Simulation summary

wurtzite gallium nitride, N–B defect pair (Nᵢ–B(Ga)), charge +3, Cs symmetry, local vibrational mode: the 11th highest of 13, in a phonon gap | r2SCAN | fraction of the mode's kinetic energy on an N atom 1.32 Å from the defect N (larger fraction of 2 such atoms) 0.17 | mode KE fraction on an N neighbour at 1.32 Å from the defect N (lower value of 2 such neighbours) 0.16 | kinetic energy distribution (KED) fraction for the N atom in the defect 0.14 | mode kinetic energy fraction on N at 1.46 Å from the defect's B 0.10 | kinetic energy distribution (KED) fraction for the B atom in the defect 0.09 | squared amplitude of the normalized mass-weighted eigenvector on a Ga atom close to the defect 0.04